With HSE06, we obtain for Co substituting for Ni (next to 6 Ir, 2 Ni and 4 Zr) in Zr2Ir3Ni3 (space group Pmmm) (1 in 12) a substitutional energy of 0.9 eV.
With LDA, we obtain for a Cl substitutional on S (ClS) in ordered Ti2CS0.5Se0.5 (space group No. 187) (1 in 4) a DOS near EF (about ±0.4 eV) of 0.359 states/eV per atom.
With LDA, we obtain for a neutral Se vacancy (site 1 of 5) in Ga8TeSe5S2 (space group P3m1) (48-atom cell, from the pure elements) (remark: doubtful: it includes the strain energy of another functional's geometry) a formation energy E_f of 2.9 eV.
Calculations on the (110) surface of inverse Heusler Mn2CoGa (space group F-43m) (4.0 Å film) with r2SCAN yield a DOS near EF (about ±0.2 eV) of 0.649 states/eV per atom, a spin polarization ratio near the Fermi energy of -38.13 % and a largest local magnetic moment (spin contribution) of 4.090 μ_B.
Calculations on the (11-20) surface of RbK5As2 (space group P3m1) (14.4 Å film) with HSE06 yield an ionization potential (IP) of 2.4 eV.
Calculations on a neutral Pd vacancy defect (VPd) (8-fold site) in Pd2Te3 (space group No. 148) (40-atom cell, Pd-rich) with rev-vdW-DF2 (remark: doubtful: it includes the strain energy of another functional's geometry) yield a formation energy E_f of 0.2 eV.
With HSEsol, we obtain for the (110) surface of In2GaAlSe6 (space group C2/c) (8.7 Å film) an electron affinity (EA) of 4.3 eV.
Calculations on the (100) face of Y5Bi4Se (space group No. 87) (14.5 Å film) with HSE06 yield a computed bandgap energy of 0.0 eV.
With HSE06, we obtain for VW2CN2 (space group P-6m2) a DOS near EF (about ±0.2 eV) of 0.284 states/eV per atom.
With r2SCAN, we obtain for a neutral Ca self-interstitial (Ca_i) in CaIn2Bi (space group No. 123) (32-atom cell) a DOS near EF (about ±0.4 eV) of 0.397 states/eV per atom.
Calculations on the (10-11) face of PtAg2 (space group No. 164) (9.2 Å film) with PET-MAD-S 1.6 (machine-learned potential) yield a surface energy σ of 1.4 J m-2.
With optB86b-vdW, we obtain for a Ga substitutional on Al (GaAl) (site 2 of 7) in ordered In0.125Al0.875As (space group No. 160) (1 in 21) (remark: doubtful: it includes the strain energy of another functional's geometry) a substitutional energy of 0.4 eV.